According to DFT-PBEsol, AgAuHgSiTe₄ in No. 82 has a calculated E_gap of 0.00 eV. At the DFT-PBEsol level, Rb₂CdI₂Cl₂ in No. 139 shows a calculated E_gap of 2.34 eV. At the HSE06@PBE level, the (11-20) surface of MgSiN2 in P3m1 (9.3 Å film) shows a calculated E_gap of 3.05 eV. Experiment gives bulk MgSiN2 (Pna21) a band gap of 5.6 eV (X-ray emission and absorption). At the HSE06@PBE level, the (112̄0) surface of ordered Ga₀.₅Al₀.₅N in No. 156 (6.3 Å thick film) shows a calculated E_gap of 3.53 eV.